r2SCAN meta-GGA predicts that a neutral vacancy on the Y sublattice (VY) (site 1 of 3) in Y3LaO6 (space group #146) (30-atom cell, μi = μi(pure element)) has a formation energy of 14.3 eV.
r²SCAN+SOC gives a neutral Te-on-Sb antisite in Ag2SnSbTe4 (space group P2/m) (32-atom cell, from the pure elements) (remark: doubtful: it includes the strain energy of another functional's geometry) a formation energy of 0.6 eV.
AM05 predicts that a neutral Ta vacancy in LiSr3TaO6 (space group R-3c) (44-atom cell, from the pure elements) (remark: doubtful: it includes the strain energy of another functional's geometry) has a formation energy of 16.7 eV.
r2SCAN meta-GGA gives a neutral vacancy on the Sn sublattice (VSn) (site 2 of 2) in Sn2Pb3S4Se (space group #44) (30-atom cell, μi = μi(pure element)) a formation energy of 0.9 eV.
r²SCAN+SOC predicts that a neutral Pd vacancy in ZrPd2Sb (space group P63/mmc) (32-atom cell, from the pure elements) (remark: doubtful: it includes the strain energy of another functional's geometry) has a formation energy of 0.9 eV.
DFT (PBEsol) predicts that a neutral Cu vacancy (site 5 of 6) in Ag5Cu6Al (space group Cm) (36-atom cell, from the pure elements) has a formation energy of 0.9 eV.
r2SCAN meta-GGA gives a neutral vacancy on the Ga sublattice (VGa) (next to 4 P) in ordered GaP0.625Sb0.375 (space group #146) (32-atom cell, μi = μi(pure element)) a formation energy of 2.7 eV.
HSE06 hybrid DFT gives a neutral In-on-Mg antisite (InMg) (9-fold site) in In2Mg5Sr (space group #71) (24-atom cell, μi = μi(pure element)) (remark: doubtful: it includes the strain energy of another functional's geometry) a formation energy of -0.2 eV.
r2SCAN meta-GGA predicts that a neutral F interstitial (F_i) in ZrCdF6 (space group #225) (32-atom cell, μi = μi(pure element)) has a formation energy of 1.4 eV.
r2SCAN meta-GGA predicts that a neutral O interstitial in PbZrO3 (space group Imma) (30-atom cell, from the pure elements) has a formation energy of 2.9 eV.
MACE-MPA-0 (machine-learned potential) predicts that a neutral vacancy on the As sublattice (VAs) (site 4 of 6) in Al3InPAs3 (space group #156) (48-atom cell, μi = μi(pure element)) has a formation energy of 3.7 eV.
r²SCAN+rVV10 predicts that a neutral W-on-Mo antisite (WMo) (site 2 of 3) in Mo3WSe2Te6 (space group #8) (24-atom cell, μi = μi(pure element)) has a formation energy of 0.5 eV.
HSE06 hybrid DFT predicts that a neutral Sc-on-Ga antisite in Sc3RhGa2 (space group P4/mmm) (24-atom cell, from the pure elements) (remark: doubtful: it includes the strain energy of another functional's geometry) has a formation energy of 2.1 eV.
HSE06 hybrid DFT gives a neutral Cr interstitial in Ta4Cr2C3 (space group P3m1) (36-atom cell, from the pure elements) (remark: doubtful: it includes the strain energy of another functional's geometry) a formation energy of 4.7 eV.
r2SCAN meta-GGA gives a neutral vacancy on the vanadium sublattice (v_V) (next to 6 C) in V3Ti3C5N (space group #123) (48-atom cell, μi = μi(pure element)) (remark: doubtful: the cell's symmetry or starting geometry may have kept it from a lower structure) a formation energy of 5.9 eV.
PET-OMat-S (machine-learned potential) predicts that a neutral vacancy on the Si sublattice (VSi) in FeZr6Si2 (space group #157) (27-atom cell, μi = μi(pure element)) has a formation energy of 3.3 eV.
DFT (PBEsol) gives a neutral vanadium interstitial in VInBaF6 (space group #156) (27-atom cell, μi = μi(pure element)) a formation energy of 2.0 eV.
DFT (PBEsol) predicts that a neutral vacancy on the La sublattice (VLa) in InCu4La (space group #216) (24-atom cell, μi = μi(pure element)) has a formation energy of 2.3 eV.
PET-MAD-S 1.6 (machine-learned potential) gives a neutral vacancy on the Pd sublattice (VPd) in Ga4PdSc (space group #11) (24-atom cell, μi = μi(pure element)) a formation energy of 1.6 eV.
DFT (PBEsol) gives a neutral P-on-Ag antisite (PAg) in AgKRbP (space group #38) (32-atom cell, μi = μi(pure element)) a formation energy of 0.7 eV.
PET-OMat-S (machine-learned potential) predicts that a neutral W vacancy (site 2 of 2) in W2TiMoTe8 (space group P3m1) (36-atom cell, from the pure elements) (remark: doubtful: it includes the strain energy of another functional's geometry) has a formation energy of 2.1 eV.
r2SCAN meta-GGA gives a neutral vacancy on the Mg sublattice (VMg) in ZnCdMgSe3 (space group #156) (54-atom cell, μi = μi(pure element)) a formation energy of 5.3 eV.
DFT (PBEsol) gives a neutral Fe-on-Ti antisite in Ti2FeAl3 (space group P63/mmc) (36-atom cell, from the pure elements) a formation energy of 1.0 eV.
r2SCAN meta-GGA gives a neutral vacancy on the Si sublattice (VSi) (site 3 of 7) in Ge5Si7 (space group #6) (in the silicon-rich limit, using a cell of 24 atoms) a formation energy of 3.0 eV.